Calculated properties

compound	symmetry	system	functional	remark	result	experimental value
Cs3 Ir1 O4	#139	N(O), on 1 of 16 sublattice sites	HSE06 hybrid DFT	-	calculated largest energy gap near the Fermi level 1.720 eV; calculated energy gap between occupied and unoccupied states 1.720 eV; total spin magnetic moment of the cell 5 Bohr magnetons; largest local magnetic moment (spin contribution) 0.806 Bohr magnetons	-
NaCl-type rubidium bromide	-	I(Br), on 1 of 16 sublattice sites	HSE06 hybrid DFT	-	calculated largest energy gap near the Fermi level 5.218 eV; calculated energy gap between occupied and unoccupied states 5.218 eV	undoped RbBr (rocksalt, Fm-3m): band gap 7.4 eV
CaTiGeO5	C2/c	Ta substituting for Ti, 1 in 4	HSE06 hybrid DFT	-	calculated largest energy gap near the Fermi level 3.671 eV; calculated energy gap between occupied and unoccupied states 0.872 eV; total spin magnetic moment of the cell 1 Bohr magnetons; largest local magnetic moment (spin contribution) 0.536 Bohr magnetons	-
As1 Bi1 O5 Sr1	#2	S(O) (site 5 of 5), on 1 of 30 sublattice sites	TPSSh	-	calculated largest energy gap near the Fermi level 4.096 eV; calculated energy gap between occupied and unoccupied states 4.096 eV	-
N2 O1 Zr2	#12	V(Zr)^{0} (5-fold site), supercell size: 30 atoms	GGA-PBEsol	-	calculated largest energy gap near the Fermi level 1.135 eV; calculated energy gap between occupied and unoccupied states 0.051 eV	-
Be1 Cd3 Te6 Zn2	#1	V(Zn)^{0} (site 1 of 2), supercell size: 24 atoms	HSE06 hybrid DFT	-	calculated largest energy gap near the Fermi level 1.854 eV; calculated energy gap between occupied and unoccupied states 0.000 eV	-
SiSn	F-43m	Sb substituting for Sn, 1 in 16	mTASK	-	calculated largest energy gap near the Fermi level 0.991 eV; calculated energy gap between occupied and unoccupied states 0.000 eV	-
In7GaAs8	Cm	Cd substituting for In (site 4 of 5), 7.14% Cd	HSE06 hybrid DFT	-	calculated largest energy gap near the Fermi level 0.289 eV; calculated energy gap between occupied and unoccupied states 0.000 eV	-
F5 Fe1 H2 K2 O1	#15	Cs(K), on 1 of 8 sublattice sites	r2SCAN+rVV10	-	calculated largest energy gap near the Fermi level 2.449 eV; calculated energy gap between occupied and unoccupied states 2.449 eV	-
Al3 Ga4 N5 P2	#8	V(N)^{0} (site 5 of 5), supercell size: 28 atoms	HSE06 hybrid DFT	-	calculated largest energy gap near the Fermi level 0.370 eV; calculated energy gap between occupied and unoccupied states 0.000 eV	-
NiAs-type magnesium selenide	-	Se(i)^{0}, supercell size: 36 atoms	LAK	-	calculated largest energy gap near the Fermi level 3.271 eV; calculated energy gap between occupied and unoccupied states 3.271 eV	undoped MgSe (zinc blende, F-43m): band gap 4.05 eV (300 K)
InGa4Sb5	I-4	-	HSE06 hybrid DFT	-	calculated largest energy gap near the Fermi level 0.612 eV; calculated energy gap between occupied and unoccupied states 0.612 eV	-
ordered Cd0.75Hg0.25Se	#6	-	HSE06 hybrid DFT	-	calculated largest energy gap near the Fermi level 1.031 eV; calculated energy gap between occupied and unoccupied states 1.031 eV	-
SrPO3F	P21/c	-	r2SCANh	-	calculated largest energy gap near the Fermi level 7.203 eV; calculated energy gap between occupied and unoccupied states 7.203 eV	-
Ag1 F6 Sn1 Tl1	#149	-	AM05	-	calculated largest energy gap near the Fermi level 2.697 eV; calculated energy gap between occupied and unoccupied states 2.697 eV	-
Hf2 S4 Se2 Zr1	#164	V(Se)^{0}, supercell size: 36 atoms	HSE06+D3(BJ)	doubtful: the moment doesn't fit the electron count, so bands are partly filled on this k-mesh	calculated largest energy gap near the Fermi level 0.242 eV; calculated energy gap between occupied and unoccupied states 0.000 eV; total spin magnetic moment of the cell 1.5 Bohr magnetons; largest local magnetic moment (spin contribution) 0.203 Bohr magnetons	-